Simulation summary

With r2SCAN+rVV10, we obtain for a (2 1 1)-oriented BaSnAs2 surface [I4/mcm, no. 140] a γ_surf of 0.64 J m-2.
Calculations on Sc4Hf3O12 [P-1] with GGA-PBEsol yield a magnetic moment of 0.00 μB per atom.
Calculations on Na2MgSiTe4 [Pc] with HSE06 yield a calculated band gap Eg of 2.73 eV.
With r²SCAN, we obtain for a (1 1 0)-oriented PdPtSe2 surface [P4_2/m, no. 84] a γ_surf of 0.84 J m-2.
Calculations on CoRh4Ge2 [P4/mmm, no. 123] with r²SCAN yield a bulk modulus B0 of 209 GPa.
With r2SCAN+rVV10, we obtain for CdGa2SiAs4 [I-42m, no. 121] an E_form of -0.30 eV per atom.
Calculations on Rb2Y3BO4N2 [P6_3/mmc, no. 194] with r²SCAN yield a r2SCAN high-frequency relative permittivity of 3.67.
With r²SCAN, we obtain for PtAl7F24 [C2/m] a mean atomic volume of 11.8 Å3/atom.
With r²SCAN, we obtain for ZnS2 (zinc disulfide) [Pa-3, no. 205] a bulk modulus B0 of 81 GPa.
With r2SCAN+rVV10, we obtain for Tl6W2TeO18 [P3, no. 143] a magnetic moment of 0.00 μB per atom.
With r²SCAN, we obtain for Cu2Mg10Zn13Te24 [Pm] a cohesive energy of the solid of 2.72 eV per atom.
With DD-RSH-CAM with spin-orbit coupling, we obtain for Mg2Hg8SeS9 [P1, no. 1] a calculated bandgap difference (lowest direct − fundamental, DD-RSH-CAM) of 0.16 eV.
With HSE06, we obtain for Ba2PbHf2O7 [P4/nmm, no. 129] a calculated Eg^dir of 3.75 eV.
With r²SCAN, we obtain for Ni5Ga3B2 [P4/mbm, no. 127] a mean atomic volume of 10.5 Å3/atom.
With r²SCAN, we obtain for Na2IrN [Immm] a density of states at the Fermi level of 0.182 per eV per atom.
With r²SCAN, we obtain for La3Fe4Si2B2I [I-4m2, no. 119] (remark: the magnetic order is undecided) a magnetic moment of 0.59 μB per atom.